Simulation summary

compound & symmetry & method & G-modulus [GPa] & Young's modulus E [GPa] \\
\hline
orthorhombic nickel monogermanide & Pnma & r²SCAN & 70 & 182 \\
LaMoO3 & Pnma & r2SCAN+U+rVV10 & 69 & 183 \\
MgV4O10 & P-1 & r2SCAN+U & 27 & 72 \\
Fe7PtN2 & P4/mmm & r²SCAN & 41 & 115 \\
NiCoV4O12 & C2 & r2SCAN+U & 34 & 88 \\
α-copper(I) gallium oxide & - & r2SCAN+U & 63 & 168 \\
olivine-type Ca2GeS4 & - & r²SCAN & 20 & 52 \\
ZrSnSi & C2/c & r²SCAN & 61 & 154 \\
Sr2ZnSi3 & Imm2 & r²SCAN & 42 & 101 \\
Sc3MgIr2 & P-3m1 & r²SCAN & 58 & 151 \\
spinel cobalt ferrite & - & r²SCAN & 68 & 180 \\
Ca4Bi6O13 & Amm2 & r²SCAN & 29 & 76 \\
TiNbO4 & Cmmm & r²SCAN & 101 & 264 \\
orthorhombic molybdenum(VI) fluoride & - & r2SCAN+rVV10 & 10 & 24 \\
Ag5Zn4In & P4/mmm & r²SCAN & 23 & 63 \\
NaBeSb & P63/mmc & r2SCAN+rVV10 & 28 & 68 \\